DFT results

With rev-vdW-DF2, we obtain for a 6-atom Mg cluster on α-cristobalite SiO2(101) with 2.4 OSiMe3 and 2.4 OH per nm² (lowest form found, unreacted with the surface) (remark: the same calculation in r2SCAN+rVV10 missed its lab check; an atom lies within the surface; may include a change of the surface itself; includes the cost of raising sunken adatoms to the surface; rests on an intact structure that is metastable against reacting with the surface) an energy gain per atom on clustering of isolated adatoms (positive if clustering is favourable) of 0.24 eV and a detachment energy of one atom to an isolated adatom of 0.36 eV.
Calculations on In_4 adsorbed on pristine β-Si₃N₄(0001) (putative global minimum, unreacted with the surface) with rev-vdW-DF2 (remark: the same calculation in r2SCAN+rVV10 missed its lab check; the surface is metastable, as it has a lower form) yield an energy gain per atom on clustering of isolated adatoms (positive if clustering is favourable) of 0.18 eV, a detachment energy of one atom to an isolated adatom of 0.63 eV, an Eb/n relative to isolated gas-phase atoms (positive = bound) of 3.07 eV and an E_frag (2 + 2 atoms, fragments adsorbed) of -0.39 eV.
With DFT-PBEsol, we obtain for a 3-atom Mg nanocluster on Mo(110) with O occupying threefold hollows in a (2×1) superstructure at 50% of a monolayer (putative ground state, reactive adsorption included) (remark: the same calculation in r2SCAN+rVV10 missed its lab check; it reacts with the surface, and a lower structure may well be missing) an energy gain per atom on clustering of isolated adatoms (positive if clustering is favourable) of 0.21 eV, an energy per metal atom referenced to the bulk phase of the metal of -0.45 eV and an Eb/n relative to isolated gas-phase atoms (positive = bound) of 2.17 eV.
With HSE06+D3(BJ)//r2SCAN+rVV10, we obtain for Fe 2-atom cluster on dimerized Si(100)-(2×1) carrying a single H on every dimer atom (putative ground state, reactive adsorption included) (remark: the same calculation in r2SCAN+rVV10 missed its lab check; an atom lies within the surface; the lowest form lies wholly beneath the top layer; it reacts with the surface, and a lower structure may well be missing) an energy gain per atom on clustering of isolated adatoms (positive if clustering is favourable) of 0.12 eV and an Eb/n relative to isolated gas-phase atoms (positive = bound) of 2.24 eV.
Calculations on Re_4/ML-MoSe₂ (ML = monolayer) (putative global minimum, unreacted with the surface) with DFT-PBEsol (remark: the same calculation in r2SCAN+rVV10 missed its lab check; rests on an intact structure that is metastable against reacting with the surface) yield an energy gain per atom on clustering of isolated adatoms (positive if clustering is favourable) of 3.00 eV, a detachment energy of one atom to an isolated adatom of 4.45 eV, an energy per metal atom referenced to the bulk phase of the metal of 3.85 eV, an Eb/n relative to isolated gas-phase atoms (positive = bound) of 4.93 eV and an E_frag (2 + 2 atoms, fragments adsorbed) of 5.43 eV.
With RPBE, we obtain for cluster of 2 Fe atoms on Ir(111) (putative global minimum, unreacted with the surface) (remark: the same calculation in r2SCAN+rVV10 missed its lab check) an energy gain per atom on clustering of isolated adatoms (positive if clustering is favourable) of 0.00 eV, a detachment energy of one atom to an isolated adatom of 0.01 eV, an energy per metal atom referenced to the bulk phase of the metal of 0.48 eV and an Eb/n relative to isolated gas-phase atoms (positive = bound) of 3.79 eV.
With rev-vdW-DF2, we obtain for Au6 adsorbed on single-layer 1T-PtSe₂ (putative global minimum, unreacted with the surface) (remark: the same calculation in r2SCAN+rVV10 missed its lab check; the flat form isn't level) an energy gain per atom on clustering of isolated adatoms (positive if clustering is favourable) of 0.89 eV, a detachment energy of one atom to an isolated adatom of 1.39 eV, an energy per metal atom referenced to the bulk phase of the metal of 1.01 eV, an Eb/n relative to isolated gas-phase atoms (positive = bound) of 2.36 eV, an E_frag (4 + 2 atoms, fragments adsorbed) of 1.73 eV and an E_frag (3 + 3 atoms, fragments adsorbed) of 1.67 eV.
Calculations on the Zn_4 cluster on Ru(0001) with a 1/4 ML (2×2) O overlayer in hcp hollow sites (putative global minimum, unreacted with the surface) with r2SCAN+rVV10 (remark: this method missed its lab check; a much lower form may have been missed; a larger cell may hold a lower, longer shape; rests on an intact structure that is metastable against reacting with the surface; the slab's magnetism may be an artefact) yield an energy gain per atom on clustering of isolated adatoms (positive if clustering is favourable) of 0.22 eV, a detachment energy of one atom to an isolated adatom of 0.41 eV, an energy per metal atom referenced to the bulk phase of the metal of -0.02 eV, an Eb/n relative to isolated gas-phase atoms (positive = bound) of 1.71 eV and an E_frag (2 + 2 atoms, fragments adsorbed) of 0.20 eV.
With r2SCAN+rVV10, we obtain for Bi_2/GaAs(110) (clean surface) (putative global minimum, unreacted with the surface) (remark: this method missed its lab check) an energy gain per atom on clustering of isolated adatoms (positive if clustering is favourable) of 0.31 eV, a detachment energy of one atom to an isolated adatom of 0.62 eV and an Eb/n relative to isolated gas-phase atoms (positive = bound) of 2.08 eV.
Calculations on Fe_6/ML-MoTe₂ (ML = monolayer) (putative global minimum, unreacted with the surface) with r2SCAN+rVV10 (remark: this method missed its lab check; an atom lies within the surface; includes the cost of raising sunken adatoms to the surface; a larger cell may hold a lower, longer shape) yield an energy gain per atom on clustering of isolated adatoms (positive if clustering is favourable) of -0.61 eV and a detachment energy of one atom to an isolated adatom of 0.13 eV.
Calculations on Pd3 adsorbed on single-layer 1T-SnS₂ (putative global minimum, unreacted with the surface) with r2SCAN+rVV10 (remark: this method missed its lab check; rests on an intact structure that is metastable against reacting with the surface) yield an energy gain per atom on clustering of isolated adatoms (positive if clustering is favourable) of -0.30 eV, a detachment energy of one atom to an isolated adatom of -0.27 eV and an Eb/n relative to isolated gas-phase atoms (positive = bound) of 3.29 eV.
With DFT-PBEsol, we obtain for Pt_5/RuAl(110) (clean surface) (putative global minimum, unreacted with the surface) (remark: the same calculation in r2SCAN+rVV10 missed its lab check; a larger cell may hold a lower, longer shape) an energy gain per atom on clustering of isolated adatoms (positive if clustering is favourable) of 0.26 eV, a detachment energy of one atom to an isolated adatom of 0.48 eV, an energy per metal atom referenced to the bulk phase of the metal of 0.07 eV and an E_frag (3 + 2 atoms, fragments adsorbed) of 0.50 eV.